compound & space group & method & result \\
\hline
Cs2IrCl6 & Fm-3m & r²SCAN+rVV10 & mean Bader charge on cesium atoms 0.87 e; mean Bader charge on iridium atoms 1.25 e; mean Bader charge on chlorine atoms -0.50 e \\
OsLiRbBr6 & P312 & r²SCAN+rVV10 & mean Bader charge on rubidium atoms 0.87 e; mean Bader charge on lithium atoms 0.90 e; mean Bader charge on osmium atoms 1.17 e; mean Bader charge on bromine atoms -0.49 e \\
UAu2Al & Pnma & DFT-r2SCAN & mean Bader charge on uranium atoms 1.58 e; mean Bader charge on gold atoms -1.52 e; mean Bader charge on aluminum atoms 1.45 e \\
BiZnSr3 & C2/m & r²SCAN+rVV10 & mean Bader charge on strontium atoms 1.14 e; mean Bader charge on zinc atoms -1.37 e; mean Bader charge on bismuth atoms -2.06 e \\